Computed values

compound; symmetry; case; theory; remark; result
BaAgN; C2/c; -1.2% uniaxial strain along [010]; PET-MAD-S 1.6 (machine-learned potential); -; "strain energy per atom 0.657 meV per atom; axial stress under uniaxial loading (tensile positive) -0.731 GPa"
Bi3SbSeTe5; No. 160; +1% biaxial strain in the (0001) plane; PET-OMat-S+D3(BJ) (machine-learned potential); -; "strain energy per atom 0.978 meV per atom; half-trace of the in-plane stress tensor (compression negative) 0.486 GPa"
Cu2CdSiS4; No. 31; +0.75% biaxial strain in the (010) plane; DFT-PBEsol; -; "strain energy per atom 0.830 meV per atom; half-trace of the in-plane stress tensor (compression negative) 1.041 GPa"
La4Pt2Pd2As3P; No. 5; +1% biaxial strain in the (001) plane; MACE-MPA-0 (machine-learned potential); -; "strain energy per atom 2.827 meV per atom; half-trace of the in-plane stress tensor (compression negative) 1.972 GPa"
WNiP; No. 189; -3.6% uniaxial strain along [0001], other dimensions held; MACE-MPA-0 (machine-learned potential); -; "strain energy per atom 17.90 meV per atom; axial stress under uniaxial loading (tensile positive) -14.41 GPa"
RePd5; No. 65; +2.4% biaxial strain in the (001) plane; PET-OMat-S (machine-learned potential); -; "strain energy per atom 11.69 meV per atom; half-trace of the in-plane stress tensor (compression negative) 4.908 GPa"
Al3Mo2Cu; No. 123; +2% biaxial strain in the (001) plane, other dimensions held; PET-OMAD-S (machine-learned potential); -; "strain energy per atom 11.02 meV per atom; half-trace of the in-plane stress tensor (compression negative) 5.819 GPa"
Rb2PbTe2; No. 72; +1.5% biaxial strain in the (001) plane, other dimensions held; PET-OMat-S (machine-learned potential); -; "strain energy per atom 2.013 meV per atom; half-trace of the in-plane stress tensor (compression negative) 0.424 GPa"
Zr2Hf2PtSe10; P3m1; +1.5% uniaxial strain along [11-20], other dimensions held; rev-vdW-DF2; -; "strain energy per atom 1.913 meV per atom; axial stress under uniaxial loading (tensile positive) 1.736 GPa"
wurtzite InN; P63mc; +2.25% shear strain between [1-100] and [11-20]; DFT (LDA); -; "strain energy per atom 1.190 meV per atom; tangential stress 1.127 GPa"
TaAsP; No. 13; +1.6% uniaxial strain along [010]; r²SCAN-L; -; "strain energy per atom 2.877 meV per atom; axial stress under uniaxial loading (tensile positive) 3.488 GPa"
InGeP; No. 156; +1.5% biaxial strain in the (0001) plane; PBEsol+D3(BJ); -; "strain energy per atom 4.666 meV per atom; half-trace of the in-plane stress tensor (compression negative) 2.073 GPa"
MgPb3Sn2S6; No. 156; -1.5% biaxial strain in the (0001) plane, other dimensions held; SevenNet-0 (machine-learned potential); -; "strain energy per atom 3.842 meV per atom; half-trace of the in-plane stress tensor (compression negative) -1.715 GPa"
AlBSb2; No. 160; +2.25% biaxial strain in the (10-10) plane, other dimensions held; MACE-MPA-0 (machine-learned potential); -; "strain energy per atom 10.99 meV per atom; half-trace of the in-plane stress tensor (compression negative) 3.138 GPa"
Sr3In2O6; I4/mmm; +1.5% biaxial strain in the (001) plane; MACE-MPA-0 (machine-learned potential); -; "strain energy per atom 4.506 meV per atom; half-trace of the in-plane stress tensor (compression negative) 2.870 GPa"
GeSn3S6Te2; P3m1; +2.25% shear strain between [11-20] and [1-100]; r²SCAN+D3(BJ); -; "strain energy per atom 0.800 meV per atom; tangential stress 0.548 GPa"
NiPt3Si8; No. 221; +2.4% biaxial strain in the (110) plane, other dimensions held; AM05; doubtful; strain energy per atom 17.15 meV per atom
hafnium silicate; No. 141; -0.5% biaxial strain in the (001) plane; DFT-PBEsol; -; "strain energy per atom 0.779 meV per atom; half-trace of the in-plane stress tensor (compression negative) -2.097 GPa"
Ti2PtAl3; P63/mmc; +3% biaxial strain in the (0001) plane, other dimensions held; DFT-PBEsol; doubtful; strain energy per atom 25.19 meV per atom
cubic potassium hexabromotellurate; -; -3% uniaxial strain along [001], other dimensions held; MACE-MPA-0+D3(BJ) (machine-learned potential); -; "strain energy per atom 2.426 meV per atom; axial stress under uniaxial loading (tensile positive) -0.806 GPa"
ordered Ta0.5Nb0.5Pd3; No. 187; +2% biaxial strain in the (11-20) plane, other dimensions held; DFT-r2SCAN; doubtful; strain energy per atom 18.05 meV per atom
InAl3BAs5; No. 160; +0.75% shear strain between [11-20] and [1-100]; AM05; doubtful: the k-mesh, or the interpolation on it, may be too coarse; "strain energy per atom 0.070 meV per atom; tangential stress 0.196 GPa"
KSbI4; C2/m; +0.75% biaxial strain in the (100) plane; MACE-MPA-0+D3(BJ) (machine-learned potential); -; "strain energy per atom 0.319 meV per atom; half-trace of the in-plane stress tensor (compression negative) 0.151 GPa"
SrIr3Ga2; No. 191; +2.25% shear strain between [1-100] and [11-20]; DFT-PBEsol; -; "strain energy per atom 2.298 meV per atom; tangential stress 1.851 GPa"
LaY2O4; No. 63; +0.75% biaxial strain in the (001) plane; DFT-HSE06; -; "strain energy per atom 1.383 meV per atom; half-trace of the in-plane stress tensor (compression negative) 2.073 GPa"
CeRu2As2; No. 139; +2% biaxial strain in the (001) plane; PET-OMat-S (machine-learned potential); -; "strain energy per atom 9.528 meV per atom; half-trace of the in-plane stress tensor (compression negative) 4.185 GPa"
Mo15Co; No. 221; -0.75% uniaxial strain along [111]; SevenNet-0 (machine-learned potential); -; "strain energy per atom 0.063 meV per atom; axial stress under uniaxial loading (tensile positive) -0.183 GPa"
Y6ScInN8; P2/m; -1.5% biaxial strain in the (100) plane; DFT-r2SCAN; -; "strain energy per atom 7.709 meV per atom; half-trace of the in-plane stress tensor (compression negative) -5.837 GPa"
Ta2WSiC4; No. 156; +2.25% biaxial strain in the (0001) plane, other dimensions held; PET-MAD-S 1.6 (machine-learned potential); -; "strain energy per atom 18.28 meV per atom; half-trace of the in-plane stress tensor (compression negative) 9.739 GPa"
Ag3PS4; Pmn21; -3.6% uniaxial strain along [010]; DFT-PBEsol; -; "strain energy per atom 2.923 meV per atom; axial stress under uniaxial loading (tensile positive) -1.266 GPa"
CsNpAgS3; Cmcm; +3.6% biaxial strain in the (001) plane; PET-OMat-S (machine-learned potential); -; "strain energy per atom 13.65 meV per atom; half-trace of the in-plane stress tensor (compression negative) 2.026 GPa"
Cr5B3; I4/mcm; -0.75% biaxial strain in the (001) plane; PET-MAD-S 1.6 (machine-learned potential); -; "strain energy per atom 1.633 meV per atom; half-trace of the in-plane stress tensor (compression negative) -3.922 GPa"